Calculated properties

DFT (LDA) predicts that lead incorporated on the aluminum sublattice in purple plague (gold dialuminide) (1 in every 16 substituted) (remark: doubtful: it includes the strain energy of another functional's geometry) has a substitutional energy of 1.63 eV.